At the PBEsol level, a (0001)-oriented surface of C40 niobium disilicide (4.4 Å film) shows a surface energy of 2.41 J/m².

According to WC, rock-salt indium(III) nitride has a density of states within about 0.4 eV of the Fermi level of 0.045 states/eV per atom.